{"compound": "ScSb3SeTe5", "space_group": "R3m", "method": "rVV10", "softest optical mode frequency at q = 0 (negative if unstable) [cm-1]": 19.77}
{"compound": "KAgO2", "space_group": "Cmcm", "method": "GGA-PBEsol", "E_form [eV/atom]": -0.73}
{"compound": "La2Rh", "space_group": "R-3m", "system": "(0001) in-plane biaxial strain of -1.6%", "method": "optB88-vdW", "density of states within about 0.2 eV of the Fermi energy [states/eV per atom]": 1.071, "average band velocity magnitude at EF [10⁵ m/s]": 3.484, "total energy per atom referenced to zero strain [meV atom⁻¹]": 1.859, "mean in-plane stress (negative in compression) [GPa]": -0.666}
{"compound": "Sr4GeTeI2", "space_group": "P2/m", "system": "[100] axis strained uniaxially by +1.5%", "method": "r²SCAN", "total energy per atom referenced to zero strain [meV atom⁻¹]": 1.069, "uniaxial stress (tension positive) [GPa]": 0.585}
{"compound": "CaGeTe2", "space_group": "R-3m", "system": "under an applied pressure of 1 GPa", "method": "r²SCAN", "ε(0)": 66.4}
{"compound": "Zr2PtH2", "space_group": "I4/mmm", "method": "r²SCAN", "remark": "without LO-TO splitting", "ω_max(Γ) [cm-1]": 1163}
{"compound": "Ti2Hf3WC3", "space_group": "P3m1", "method": "rev-vdW-DF2", "mean atomic volume [Å^3/atom]": 14.5}
{"compound": "In2Si2O7 (indium disilicate)", "space_group": "P2_1/c", "method": "DFT-LDA", "remark": "doubtful: it includes the strain energy of another functional's geometry", "E_form [eV/atom]": -2.62}
{"compound": "Ti4Ta4SiGe3", "space_group": "Amm2", "system": "on the lattice of Zr4Ta4SiGe3", "method": "r²SCAN", "calculated band gap [eV]": 0.00}
{"compound": "alpha-cristobalite SiO2", "space_group": "P41212", "system": "+1% uniaxial strain along [001]", "method": "BKS (force field)", "total energy per atom referenced to zero strain [meV atom⁻¹]": 0.182, "uniaxial stress (tension positive) [GPa]": 0.463}
{"compound": "Sn3Se4Te2", "space_group": "P-3m1", "method": "rev-vdW-DF2", "remark": "doubtful: it relaxed to a cell whose proportions differ from the given one's by over 8%", "E_form [eV/atom]": -0.22}
{"compound": "HfRh2Cu", "space_group": "P4/mmm", "method": "HSE", "E_form [eV/atom]": -0.80}